When a vacant O site near the interface of SiO2 on 4H-SiC (0001) and (000-1) (3.1 Å into the amorphous SiO2 from interface 1, the Si face, (0001), of 4H-SiC against SiO2, total charge 0, reaction: Si-Si + a free H atom → Si• + H-Si, or a bridge of H) is calculated with r2SCAN meta-GGA (remark: one path at one site in one model; not checked against measurements), the ETS relative to the isolated neutral site and a free H atom is 0.89 eV and the final-state total energy relative to the neutral site and atomic H in vacuum is -1.06 eV.